First-principles data

We ran PBE+U on tetragonal BaWO₄ and found that its low-frequency dielectric constant is 10. Experimentally, it has a static permittivity of 8.2 (ceramic, microwave frequency, sintered).